## InAl2As3 (space group Pmn21)
DFT (PBEsol) results
incompressibility: 66 GPa

## ordered GaP0.625As0.375 (space group P3m1), Zn_Ga (site 2 of 8), 1 in 24
DFT (r2SCAN) results
energy of substitution: 0.9 eV

## ordered CsK0.5Rb0.5TeSe2 (space group Cm)
SCAN results
remark: doubtful
hole effective mass mh* harmonically averaged over directions: 1.540 m_0

## SbGaSe2Te, As substituting for Se (2-fold site) in a sheet, 1 in 8
DFT (PBEsol) results
remark: doubtful: the cells may differ in a second way, such as a distortion that only some of them made, so their differences needn't come from the stated change
calculated largest Eg near the Fermi energy: 0.663 eV

## CoAu8 (space group I4/mmm)
r2SCAN+rVV10 results
remark: not the ground state; doubtful: the run may have ended in a false, metastable or unconverged electronic or spin state
electronic density of states near the Fermi level (within about 0.2 eV): 0.490 states/eV per atom
spin polarisation near the Fermi level: -47.64 %
maximum spin magnetic moment on a single atom: 2.267 μ_B

## Sr5BiAs2 (space group Fmmm), Si_As, 1 in 8
DFT (PBEsol) results
energy of substitution: 2.0 eV

## ordered Zr0.25Ti0.75Ge0.75Si1.25 (space group P2), Ga_Ge (next to 2 Ge, 7 Si, 3 Ti and 2 Zr), 1 in 9
hybrid DFT (HSE06) results
energy of substitution: 0.3 eV

## ordered CsMg0.5Cd0.5P (space group P-4m2)
DFT (r2SCAN) results
unit-cell parameter a: 4.522 Å
unit-cell edge length c: 8.681 Å

## VSb3Se8 (space group R-3m), nanosheet, 1 layer
r2SCAN+D3(BJ) results
enthalpy of formation: -0.3 eV atom⁻¹

## ScPt5Pd2 (space group I4/mmm), Vac_Sc (q = 0), 32-atom cell
r2SCAN+SOC results
electronic density of states near the Fermi level (within about 0.4 eV): 0.946 states/eV per atom

## Sr2AuGa4Ge3 (space group P-4m2)
hybrid DFT (HSE06) results
electronic density of states near the Fermi level (within about 0.4 eV): 0.267 states/eV per atom

## Co2Pt2NiAl, (010) film, about 7 Å thick (on the ordered crystal's own axes)
DFT (PBEsol) results
unit-cell parameter a: 5.220 Å
lattice parameter b: 8.251 Å
mean NN distance: 2.482 Å
thickness between the outermost atoms: 5.562 Å

## HfZr2Ti4N7 (space group R3m), O_N (site 4 of 7), 14.3% O
DFT (r2SCAN) results
electronic density of states near the Fermi level (within about 0.4 eV): 0.411 states/eV per atom

## SrPtAl6 (space group P4/mmm), Vac_Pt (q = 0), 32-atom cell
DFT (r2SCAN) results
electronic density of states near the Fermi level (within about 0.4 eV): 0.283 states/eV per atom

## Cu5AlP (space group P4/mmm), As_P, 1 in 4
hybrid DFT (HSE06) results
electronic density of states near the Fermi level (within about 0.4 eV): 0.232 states/eV per atom

## Ba2PtSi (space group Amm2)
DFT (r2SCAN) results
unit-cell parameter a: 4.521 Å
lattice parameter b: 5.132 Å
unit-cell edge length c: 10.83 Å

## CoPdNi4 (space group C2/m)
DFT (PBEsol) results
electronic density of states near the Fermi level (within about 0.4 eV): 1.361 states/eV per atom
spin polarisation near the Fermi level: -67.16 %
maximum spin magnetic moment on a single atom: 1.832 μ_B

## Y2ScTe2 (space group P4/mbm), Hf_Y, 1 in 12
r2SCAN+SOC results
energy of substitution: 1.7 eV

## RbK2P (110) surface (space group Fm-3m), 14.0 Å film
r2SCAN+SOC results
electron affinity: 1.9 eV

## ZrPS (100) surface (space group P4/nmm), 7.1 Å film
MACE-MPA-0 (machine-learned potential) results
surface formation energy: 0.9 J m⁻²

## Pb7Se6Te (space group R-3m), Vac_Pb (q = 0) (site 3 of 4), 42-atom cell, from the pure elements
optB88-vdW results
remark: doubtful: it includes the strain energy of another functional's geometry
formation enthalpy: 2.4 eV

## akimotoite (MgSiO3), W_Si, 1 in 8
DFT (r2SCAN) results
remark: doubtful: the run may have ended in a false, metastable or unconverged electronic or spin state
energy of substitution: 5.0 eV

## In8Se (100) surface (space group I4/mmm), 11.3 Å film
hybrid DFT (HSE06) results
electron work function: 4.0 eV

## Au8Al (space group C2/m)
DFT (PBEsol) results
minimum interatomic distance: 2.788 Å